Task: estimate the GGA-PBEsol result for Hf$_{\mathrm{i}}$[0] in C$_{3}$Hf$_{2}$Ta$_{2}$ in P$\bar{1}$ (35 atoms per supercell) (remark: doubtful: it relaxed to a cell whose proportions differ from the given one's by over 8%).
Answer: DOS near E$_{F}$ (about ±0.4 eV) 0.319 states/eV per atom